First-principles data

gaseous RuO2(OH), name: hydroxodioxoruthenium / ωB97M-V//ωB97X-D3(BJ) (remark: not checked against measurements; the double hybrid and the other functionals disagree) / IE_v: 10.50 eV
bixbyite In2O3 [Ia-3], Al on In's site, on the In site with 6 O neighbours at a mean 2.19 Å, net spin 1 μB at charge +1 and 0 μB at charge 0, in a metastable form at charge 0 / HISS (remark: the carrier changes its orbital on the way; such barriers missed their lab check, and real ones can be far lower) / classical thermal barrier for electron capture from the 1D configuration-coordinate model, starting charge state +1: 0.13 eV / electron capture barrier from Marcus theory (initial charge state +1): 0.22 eV
gaseous ZnH(SiMe3), name: hydrido(trimethylsilyl)zinc / r²SCAN-D4//ωB97X-D3(BJ) (remark: not checked against measurements; the ion is at best metastable) / AEA: -0.01 eV / vertical detachment energy of the anion: 0.50 eV
loss of one O atom from adsorbed MoO$_{2}$Cl$_{2}$ to the Mo(110) surface, leaving MoOCl$_{2}$* and O*, at an oxygen precoverage of 6.2 atoms per nm², lateral cell area: 1.12 nm² / harmonic transition-state theory on rev-vdW-DF2 (remark: this method missed its lab check on clean surfaces' barriers; the layer rearranges into a higher form than its reference, and a lower one may exist) / log10 of the reactive uptake coefficient at 300 °C, excluding site blocking by the layer: 0.0
ligand substitution [Y(H$_{2}$O)$_{8}$]³⁺ + C$_{2}$H$_{4}$NO$_{2}$⁻ → [Y(C$_{2}$H$_{4}$NO$_{2}$)(H$_{2}$O)$_{6}$]²⁺ + 2 H$_{2}$O in water, ligand, in any protonation state: glycinate / PBE0-D3(BJ)/SMD//B3LYP-D4 with 12 explicit outer waters (remark: the same calculation in ωB97M-V/SMD missed its lab check; the method's mean absolute error on like measurements is 2.2 log units) / base-10 logarithm of the binding constant K at 25 °C: 7.1
titanium [P6$_{3}$/mmc, #194], nitrogen interstitial migration / r²SCAN (remark: this method missed its lab check on diffusivities) / activation barrier for 3D migration neglecting zero-point vibrational energy: 2.51 eV / E$_{m}$ (3D diffusion, with ZPE): 2.47 eV
MeOH adsorbed on bare rutile TiO2(110), not dissociated, surface concentration 0.87E14 cm-2 / ωB97M-V//r²SCAN+rVV10 (remark: depends on the slab's thickness) / adsorbate binding energy E$_{b}$ (more negative = stronger binding): -1.37 eV
aluminum antimonide [F$\bar{4}$3m, #216], 1/2[1$\bar{1}$0](111) slip, on the shuffle plane, hole density n$_{h}$ = 2×10²⁰ /cm³ (free carriers) / PBEsol on r²SCAN geometries (remark: not checked against measurements) / unstable stacking fault energy γ$_{usf}$ with relaxation only normal to the slip plane: 808 mJ/m²
Mg and Ta co-doped wurtzite AlN (25% and 12.5% of cation sites, respectively), 0 GPa, Al$_{30}$Mg$_{12}$Ta$_{6}$N$_{48}$ quasirandom supercell, single configuration / r²SCAN+rVV10 / effective coordination of Al atoms: 3.9 / mean Al bond length: 1.897 angstrom / effective coordination of Ta atoms: 3.9 / mean Ta bond length: 1.947 angstrom / effective coordination of Mg atoms: 3.9 / mean Mg bond length: 2.042 angstrom
clean (100) surface of MgO, N atom (in H9NSi3; bonded to 3 Si, and to Mg of the surface) of reacted trisilylamine (rearranged), surface coverage 0.71 nm⁻² / r²SCAN ΔSCF on r²SCAN+rVV10 geometries (remark: its lab check passed, but had no case like this; other products may be lower) / N 1s core-level binding energy (CLBE, from the surface's pre-adsorption vacuum level, aligned to one measured peak): 401.32 eV
CH$_{3}$NCCH* → CH$_{2}$NCCH* + H* on Al/Co-terminated CoAl(110) / RPBE//rev-vdW-DF2 (remark: not checked against measurements) / reaction energy at infinite separation of the adsorbed species: -0.06 eV
interstitial H near the interface of Hf0.5Zr0.5O2/SiO2 on Si(001), 6.5 Å into the Si from interface 1, the upper (001) face of Si against SiO2, bonded to 2 Si at charge +1, bonded to 1 Si at charge -1 / r²SCAN (remark: one site in one model; a metastable level in HSE06; the same calculation in HSE06 missed its lab check) / E$_{t}$ − E$_{v}$ (0/-1), Si: 0.53 eV
amorphous In-Ga-Zn-O (In:Ga:Zn = 2:1:1), In atom (bonded to 6 O; 3.85 Å from the defect) at interstitial H (charge -1; as H on metal; nearest metals In at 1.8 Å, Zn at 2.0 Å, In at 2.8 Å, In at 2.9 Å and Ga at 2.9 Å) / r²SCAN (remark: such values missed their lab check, which had only other elements; a learned potential made the glass; usually not the lowest form at this charge) / ¹¹⁵In C_Q: 204 MHz / quadrupolar asymmetry parameter η$_{Q}$: 0.66
C15 CaPd$_{2}$, r2SCAN-relaxed structure / r²SCAN + Boltzmann transport with a constant relaxation time (remark: this method missed its lab check on Hall coefficients for a constant mean free path) / ordinary R$_{H}$ at 295 K (low-field limit, negative if electron-like): -0.350 ×10⁻¹⁰ m³/C
hydroxylated monoclinic HfO2(-111), with 2.3 terminal OH and 2.3 bridging OH per nm², surface Hf atom (bonded to 6 O, and to O of the adsorbate; 1.8 Å below the adsorbate-free surface's top heavy atom) beside intact adsorbed H2O, coverage 0.76 per nm² / r²SCAN+rVV10 / d$_{min}$(Hf–O): 2.05 angstrom / longest Hf–O bond: 2.24 angstrom / surface–adsorbate Hf–O bond length: 2.29 angstrom
amorphous In-Ga-Zn-O (In:Ga:Zn = 1:1:4), O atom (bonded to 2 In and 2 Zn; 2.75 Å from the defect) at an O vacancy (charge +2; the missing O was bonded to 1 In and 3 Zn; nearest metals Zn at 2.0 Å, Zn at 2.3 Å, In at 2.4 Å, Zn at 2.6 Å and Zn at 3.3 Å) / HSE06 on r²SCAN geometries (remark: such values missed their lab check; a learned potential made the glass; the sign means little, as η is near 1) / electric quadrupole coupling constant C_Q of the O-17 nucleus: 2.51 MHz